Computed values

V4Rh [#87]; PBEsol; energy of formation: -0.27 eV per atom
BaCd2Pb3S6 [#12]; r2SCAN+SOC; energy of formation: -0.90 eV per atom
BaLaS2F [#129]; r2SCAN+SOC; energy of formation: -2.96 eV per atom
Rb2MoCl4Br2 [I4/mmm]; r2SCAN+rVV10; energy of formation: -1.71 eV per atom
Cd3Mg3Se5Te [#156]; PET-MAD-S 1.6 (machine-learned potential); energy of formation: -1.05 eV per atom
ordered MgGeP0.5Sb1.5 [#5]; optB86b-vdW; energy of formation: -0.11 eV per atom
ZrAuGa [#216]; HSE06; energy of formation: -0.63 eV per atom
Co2NiSn4 [#166]; BLYP; energy of formation: 0.17 eV per atom
Sc2SSe2 [Immm]; PBEsol; energy of formation: -1.79 eV per atom
LiZrIrGe [#216]; RPA@r2SCAN; energy of formation: -0.78 eV per atom
LaY2In3 [#123]; PBEsol; energy of formation: -0.55 eV per atom
Ca2LaS3 [#164]; MS-B86bl; energy of formation: -2.12 eV per atom